Formula & Space group & Case & Method & Remark & Surface energy [J/m2] \\
\hline
Co$_{8}$TaSe$_{18}$(0001) surface & R$\bar{3}$m & no spin & r²SCAN+rVV10 & - & 0.25 \\
Tm$_{3}$Bi$_{13}$O$_{24}$(21$\bar{1}$) surface & P1 & - & DFT-r2SCAN & - & 0.53 \\
Ta$_{3}$Mo$_{18}$Tc$_{4}$S$_{47}$(0001) surface & P3 & - & r²SCAN+rVV10 & - & 0.20 \\
Bi$_{2}$O$_{3}$(10$\bar{1}$1) surface & R3 & - & DFT-r2SCAN & - & 0.43 \\
FeIr$_{8}$(411) surface & I4/mmm & - & DFT-r2SCAN & - & 2.75 \\
Ba$_{2}$AlTaO$_{6}$(100) surface & Fm$\bar{3}$m & - & DFT-r2SCAN & - & 1.31 \\
Hf$_{2}$SnO$_{5}$(100) surface & P2$_{1}$/c & - & DFT-r2SCAN & - & 0.11 \\
Y$_{3}$Ni$_{8}$Ge$_{8}$(001) surface & C2/m & no spin & DFT-r2SCAN & - & 0.77 \\
Na$_{4}$Li$_{3}$Ag$_{2}$Mg$_{3}$Te$_{8}$(011) surface & P1 & - & DFT-r2SCAN & perhaps lowered by a distortion & 0.30 \\
SrZr$_{2}$CN$_{2}$(0001) surface & P$\bar{3}$m1 & - & DFT-r2SCAN & - & 1.54 \\
Zn3Ga24N27H2 & R3m & (0001) surface & DFT-r2SCAN & - & 2.19 \\
Ta$_{9}$Au$_{2}$(001) surface & I4/mmm & - & DFT-r2SCAN & - & 1.67 \\